Calculated properties

formula, system, theory, remark, gallium-71 quadrupolar coupling C_Q [MHz]
amorphous In-Ga-O with In:Ga = 1:5, "Ga atom (bonded to 4 O; to 5 O without the defect; 2.26 Å from the defect) at an O vacancy (charge 0; the missing O was bonded to 1 In and 2 Ga; nearest metals Ga at 1.5 Å, In at 1.8 Å, Ga at 2.3 Å, Ga at 3.2 Å and Ga at 3.4 Å)", LAK on r2SCAN geometries, such values missed their lab check; a learned potential made the glass, 22.8